{"formula": "Ti substituting for Si at the asymmetric 82° grain boundary (-1 3 -2)/(-1 0 1) in C54 TiSi2", "case": "lowest arrangement found, 2.48 antisite atoms per nm², with a the shortest axis and c the longest", "xc": "PBEsol", "remark": "not checked against measurements", "segregation energy from a substitutional site in bulk TiSi2 (negative if bound) (mean per antisite atom) [eV]": -1.76}